Within r2SCAN+D3(BJ), ordered Ga$_{0.625}$Al$_{0.375}$Se$_{0.75}$S$_{0.25}$ (P3m1) is found to have a hole effective mass m$_{h}$* harmonically averaged over directions of 0.444 mₑ. high quartz (SiO$_{2}$) (+0.75% equibiaxial strain in (10$\bar{1}$0)) was studied in GGA-PBEsol (remark: doubtful), where its hole effective mass m$_{h}$* harmonically averaged over directions equals 2.293 mₑ. KLaTi2O6 (Pmm2) was studied in r²SCAN (remark: doubtful), where its hole effective mass m$_{h}$* harmonically averaged over directions equals 1.225 mₑ. An atomically thin sheet of SiPH$_{6}$F was studied in r²SCAN, where its hole effective mass m$_{h}$* harmonically averaged over directions equals 3.331 mₑ. Within TPSS, CdSnO$_{3}$ (C2/m) (ε_[010] = -1.2%, uniaxial) (remark: doubtful) is found to have a hole effective mass m$_{h}$* harmonically averaged over directions of 1.282 mₑ. Within WC, ordered AlAs$_{0.5}$Sb$_{0.5}$ (P3m1) is found to have a hole effective mass m$_{h}$* harmonically averaged over directions of 0.224 mₑ. Pb$_{3}$Sn$_{2}$Se$_{2}$Te$_{3}$ (I4mm) (ε_[110] = -3%, uniaxial) was studied in GGA-PBEsol (remark: doubtful: the gap is so narrow that the bands may be inverted), where its hole effective mass m$_{h}$* harmonically averaged over directions equals 0.218 mₑ. anatase (TiO$_{2}$) (-2% equibiaxial strain in (100)) was studied in GGA-PBEsol, where its hole effective mass m$_{h}$* harmonically averaged over directions equals 1.395 mₑ, its strain-induced change in total energy equals 9.298 meV/atom and its ⟨σ$_{∥}$⟩ (tension positive) equals -6.803 GPa. When unstrained TiO2 (anatase, I41/amd) is measured, the hole mass is 0.8 m_e. ordered PbHf$_{0.5}$Ti$_{0.5}$O$_{3}$ (Amm2) was studied in PBE+U, where its hole effective mass m$_{h}$* harmonically averaged over directions equals 0.559 mₑ. Within WC, GaAlBN$_{3}$ (P3m1) is found to have a hole effective mass m$_{h}$* harmonically averaged over directions of 0.660 mₑ. ordered Mg$_{0.5}$Cd$_{0.5}$GeP$_{2}$ (I$\bar{4}$) (+1.2% equibiaxial strain in (001)) was studied in revTPSS, where its hole effective mass m$_{h}$* harmonically averaged over directions equals 0.260 mₑ. Within GGA-PBEsol, ordered In$_{0.5}$Al$_{0.5}$P$_{0.5}$As$_{0.5}$ (Pmm2) (shear strain of +5.4% between the [100] and [010] directions) is found to have a hole effective mass m$_{h}$* harmonically averaged over directions of 0.170 mₑ, a strain-induced change in total energy of 5.440 meV/atom and a shear stress of 1.343 GPa.